First-principles data

1. Ti–O bond cleavage in Ti(OH)<sub>3</sub>-OTi(OH)<sub>3</sub> (TiO<sub>2</sub> cluster model) by HO<sub>2</sub>⁻ in aqueous solution with the anion's O–O bond left intact, 3 further explicit waters, etchant at 1 mol/L, a path on which the metal first binds the new group: PBE0-D3(BJ)/SMD//B3LYP-D4 (remark: this method missed its lab check; includes the metal's uptake of water; the metal may hold too few waters; forms with a further bridge, which can be much lower, were left out) G<sub>rel</sub> of the 1st TS (forming Ti–O bond, 25 °C, zero at separated reactants) -19.8 kJ/mol, free-energy difference at 25 °C (first intermediate, with the bond intact and a non-water entering group attached to the metal, minus separated reactants) -20.9 kJ/mol
2. CH3 adsorbed on Al-terminated Al3Ti(110) precovered with 5.7 Al(CH3) per nm², 1.4 nm² cell: rev-vdW-DF2 (remark: this method missed its lab check on clean surfaces; the layer rearranges into a lower form than its reference; the search may have missed a lower arrangement of the layer) E<sub>ads</sub> (negative if bound) -2.06 eV, change in adsorption energy relative to the clean surface (positive = weaker binding) -0.12 eV
3. amorphous phase of In-Ga-Zn-O with 3:2:1 cation stoichiometry, In atom (neighbours O at 2.03, 2.07, 2.14, 2.14 and 2.31 Å; nearest metal In at 3.02 Å; 2.53 Å from the defect) at an O vacancy with one H 3.1 Å away (charge 0; as H on metal; the missing O was bonded to 2 In and 2 Ga; the metals nearest to the vacant site are Zn at 2.2 Å, In at 2.2 Å, In at 2.3 Å, In at 2.5 Å and Ga at 3.6 Å): LAK on r2SCAN geometries (remark: not checked against measurements; a learned potential made the glass; it may ionize in a larger cell; the isotropic part lacks core polarization; this form is never the stable one in HSE06) ¹¹⁵In hyperfine tensor average (A<sub>xx</sub> + A<sub>yy</sub> + A<sub>zz</sub>)/3 196 MHz, ¹¹⁵In A-tensor principal value (smallest by absolute value) 193 MHz, intermediate-magnitude principal value of the ¹¹⁵In hyperfine tensor 194 MHz, A<sub>max</sub>(¹¹⁵In) (hyperfine principal value of largest magnitude) 200 MHz
4. W substituting for Sc at the Σ5 (310)[001] symmetric tilt grain boundary in L12 Al<sub>3</sub>Sc, 1.89 solute atoms per nm²: LAK + Landauer transport (remark: the same calculation in r2SCAN missed its lab check on pure metals' clean boundaries; may not be converged) solute contribution to the specific grain boundary resistance 0.25 fΩ m², resistance-area product 2.06 fΩ m², 1 − T̄ (T̄ = mean electron transmission probability) 54.3 %, Landauer conductance divided by cross-sectional area 0.2637 ×10¹⁵ S/m²
5. NbF<sub>5</sub> + BBr<sub>3</sub> → NbBrF<sub>4</sub> + BBr<sub>2</sub>F (gas-phase ligand exchange): transition-state theory with Eckart tunneling on r2SCAN-D4//ωB97X-D3(BJ) (remark: not checked against measurements; overstated, as the saddle lies below the reactants) log₁₀ of the second-order rate constant (cm³ molecule⁻¹ s⁻¹) in the infinite-pressure limit at 100 °C -15.1, log₁₀ of the second-order rate constant (cm³ molecule⁻¹ s⁻¹) in the infinite-pressure limit at 200 °C -15.1, log₁₀ of the second-order rate constant (cm³ molecule⁻¹ s⁻¹) in the infinite-pressure limit at 300 °C -15.0, log₁₀ of the second-order rate constant (cm³ molecule⁻¹ s⁻¹) in the infinite-pressure limit at 400 °C -14.9
6. diamond cubic Si (space group Fd-3m), Ga on Si's site next to In on Si's site, net spin 0 μB at charge 0 and 1 μB at charge -1: r2SCAN meta-GGA (remark: such barriers missed their lab check, and real ones can be far lower) Marcus barrier for electron capture in charge state 0 0.08 eV, Marcus barrier for hole capture in charge state -1 0.11 eV
7. V2N (space group P-31m), interstitial F, under 1 bar each of HF and H2, if no compound forms: PBEsol on rescaled r2SCAN geometries (remark: not checked against measurements) log10 of the fluorine solubility (atoms per host atom) at 100 °C -41.5, log10 of the fluorine solubility (atoms per host atom) at 400 °C -25.4, log10 of the fluorine solubility (atoms per host atom) at 800 °C -17.8
8. Bi adatom on free-standing O-doped 1H-MoTe<sub>2</sub> monolayer (one upper-face Te replaced by O), at the transition state for passing through: r2SCAN+rVV10 energy cost of deforming the sheet 5.20 eV
9. aqueous Si-O scission with HF<sub>2</sub>⁻ as the etching species (SiF<sub>3</sub>-OSiH<sub>3</sub> cluster for SiO<sub>2</sub>), 2 further explicit waters, etchant at 1 mol/L, associative path: ωB97M-V/SMD//B3LYP-D4 (remark: this method missed its lab check) ΔE<sub>elec</sub> of TS4 (Si–O cleavage) vs. separated reactants -86.4 kJ/mol, E<sub>elec</sub>(PC) rel. to isolated reactants -120.1 kJ/mol
10. hexagonal Ti (titanium) (space group P6<sub>3</sub>/mmc), Zn impurity: PBEsol on r2SCAN geometries (remark: the same calculation in r2SCAN missed its lab check) activation energy for interstitial diffusion at equilibrium, referenced to the most stable site 2.69 eV
11. hexagonal NbSi<sub>2</sub> (niobium disilicide) (space group P6<sub>2</sub>22), In incorporated on the Nb sublattice, rich limits set by the pure elements or spontaneous vacancies, ignoring other compounds: RPBE on r2SCAN geometries (remark: not checked against measurements) In impurity formation energy in the Nb-rich limit, referenced to bulk In 4.66 eV, In impurity formation energy in the Si-rich limit, referenced to bulk In 3.09 eV
12. initially bare Si-Co-Si-trilayer-terminated CoSi<sub>2</sub>(111) after adsorption of 3.6 N per nm², 1.10 nm² cell: r2SCAN+rVV10 (remark: a rebuilt layer, which a real surface needn't reach; this coverage is unstable against its neighbours, or a lower structure was missed) Q<sub>Bader</sub> (mean) of added N bound to 3 Si -2.34 e, mean N-Si bond length for added N bonded to 3 Si 1.778 Å
13. reaction Zr(N(CH3)2)3Cp(g) + 4 AlH3(N(CH3)3)(g) → ZrAl3(s) + AlCp(g) + 4 N(CH3)3(g) + 3 CH3NCH2(g) + 15/2 H2(g): optB88-vdW//rev-vdW-DF2 (remark: this method missed its lab check, putting depositions too far uphill) reaction energy (electronic) 5.84 eV, free energy of reaction, ΔG<sub>r</sub>, at 200 °C and a partial pressure of 1 bar for each gas -1.39 eV, free energy of reaction, ΔG<sub>r</sub>, at 300 °C and a partial pressure of 1 bar for each gas -2.73 eV, free energy of reaction, ΔG<sub>r</sub>, at 400 °C and a partial pressure of 1 bar for each gas -4.08 eV
14. elementary step CH<sub>3</sub>OH* → CH<sub>2</sub>OH* + H* on CO-covered Mo(110) with 7.1 preadsorbed CO per nm², 1.12 nm² cell: harmonic transition-state theory on r2SCAN+rVV10//rev-vdW-DF2 (remark: the same calculation in rev-vdW-DF2 missed its lab check on clean surfaces' barriers; any barrier to entering the layer is left out) log10(s<sub>r</sub>) at 300 °C, with s<sub>r</sub> the reactive sticking coefficient without blocking by the layer 0.0
15. rhombohedral antimony telluride (space group R-3m), Pd incorporated on the Sb sublattice: HSE06 hybrid DFT (remark: a further charge may be stable; this method missed its lab check) highest stable defect charge state 0.00 e
16. reaction Ir(MeCp)(cod)* → Ir(cyclo[CCH2CH2CHCHCH2CH2CH])(MeCp)* + H* on Ir(100), cod: 1,5-cyclooctadiene: harmonic transition-state theory on RPBE//rev-vdW-DF2 log10 of the rate constant of the forward reaction in s⁻¹ at 200 °C 5.0, log10 of the rate constant of the forward reaction in s⁻¹ at 300 °C 6.4, log10 of the rate constant of the forward reaction in s⁻¹ at 400 °C 7.5, base-10 logarithm of the reactive sticking coefficient at 300 °C -12.6
17. a-Ga<sub>2</sub>O<sub>3</sub>, O atom (bonded to 4 Ga; to 3 Ga without the defect; 2.64 Å from the defect) at an O vacancy (charge +2; the missing O was bonded to 3 Ga; nearest metals Ga at 1.9 Å, Ga at 1.9 Å, Ga at 2.0 Å, Ga at 3.1 Å and Ga at 3.2 Å): LAK on r2SCAN geometries (remark: such values missed their lab check; a learned potential made the glass) ¹⁷O quadrupolar coupling constant C_Q 4.53 MHz
18. amorphous Al<sub>2</sub>O<sub>3</sub> capacitor with TiN(001) electrodes, interstitial O (1.9 Å into the amorphous Al2O3 from the electrode's outer plane; nearest its centre are O at 0.0 Å, Al at 1.9 Å and Al at 1.9 Å) in a stack: PBEsol on r2SCAN geometries (remark: atoms' shifts narrowly missed their lab check; one small model of the interface; the stack has a lower, rebuilt form; includes a wider rearrangement of the stack) initial-state O 1s XPS shift produced by the defect at a single atomic site 2.7 Å from its center -0.38 eV, initial-state Al 2p XPS shift produced by the defect at a single atomic site 2.8 Å from its center -0.29 eV, initial-state O 1s XPS shift produced by the defect at a single atomic site 2.9 Å from its center -0.41 eV, initial-state Al 2p XPS shift produced by the defect at a single atomic site 2.9 Å from its center -0.55 eV, initial-state contribution to the defect-induced N 1s binding-energy shift ΔE<sub>B</sub> of an individual atom 3.0 Å from the defect center (algebraically lower of 2 distinct shifts at that distance) -0.07 eV, initial-state N 1s BE shift due to the defect for the atom with the higher of 2 distinct values 3.0 Å from its center 0.00 eV
19. wurtzite GaN (space group P63mc), Ca on Ga's site next to Mn on Ga's site, charge +1, spin 1, about Cs symmetry, nucleus: N with 1 Mn at 1.82 Å and 3 Ga at 2.02 to 2.03 Å, 1.82 Å from the atom with the most spin, mean of 2 alike: PBEsol on HSE06 geometries ¹⁴N isotropic hyperfine coupling constant -1.49 MHz, nitrogen-14 anisotropic hyperfine parameter (A∥ − a)/2 -1.23 MHz, ¹⁴N nuclear quadrupole coupling constant 0.67 MHz, Voronoi atomic spin population ρ 0.018 electrons
20. amorphous Ta2O5 with 4.7 OH per nm², Zr atom (in C7H12NOZr; bonded to O, N and 5 C, and to O of the surface) of the adsorbed product of the step O-Zr(C5H5)(NMe2)2* + H2O → O-Zr(C5H5)(NMe2)(OH)* + HNMe2 (earlier: ZrCp(NMe2)3 binds at O-H and loses NMe2 as HNMe2), coverage 0.79 per nm²: HSE06 ΔSCF on r2SCAN+rVV10 geometries (remark: not checked against measurements; one small patch, and a learned potential made the glass; the surface is metastable, as it has a lower form; the product may have lower forms; less sure for a transition metal in a compound) Zr 3d5/2 chemical shift relative to Zr bonded to 3 N and 5 C in gaseous cyclopentadienyltris(dimethylamido)zirconium 0.41 eV
21. low-density amorphous structure of InGaZnO<sub>4</sub> at 4.75 grams per cubic centimetre, Zn atom (bonded to 4 O; 2.47 Å from the defect) at an O vacancy (charge +2; the missing O was bonded to 1 In and 3 Zn; nearest metals Zn at 2.0 Å, Zn at 2.5 Å, In at 2.5 Å, Zn at 2.9 Å and Zn at 3.2 Å): HSE06 on r2SCAN geometries (remark: such values missed their lab check; a learned potential made the glass) ⁶⁷Zn quadrupole coupling constant (C_Q) -42.6 MHz
22. p(2×2)-reconstructed Ge(100) slab (initially adsorbate-free, tilted dimers) with O added at a surface density of 18.8 nm⁻², recoil ejection of GeO from the surface, kick along the outward normal to the group GeO as a whole with ligands that it shared with its neighbours, which has 3 Ge-O and 1 O-Ge bonds to the surface and whose Ge lies 1.11 Å below the highest atom, 1.28 nm² cell at 0 K: PBEsol on r2SCAN geometries (remark: the same calculation in r2SCAN missed its lab check on differences between elements' cohesive energies) ΔE for removal of neutral GeO to infinity (all atoms frozen) 10.87 eV
23. hydroxylated m-ZrO<sub>2</sub>(001) (7.5 bridging OH/nm²) after adsorption of 3.7 HCl/nm², removal of one surface atom as H2O(g), 1.07 nm² cell: rev-vdW-DF2//r2SCAN+rVV10 (remark: not checked against measurements; an upper bound) E<sub>removal</sub> (easiest site found, any ligands from the surface) 1.30 eV
24. pristine (001) surface of β-Mo<sub>2</sub>N, ordered monolayer of the thiol C8H18S (R-SH → RS* + ½ H2, R = octyl), 3.69 molecules per nm², 2 per cell: optB88-vdW on rev-vdW-DF2 geometries (remark: not checked against measurements; r2SCAN+rVV10's magnetism here may be an artefact; noisy by about 0.05 eV) work function Φ of the uncoated substrate 4.15 eV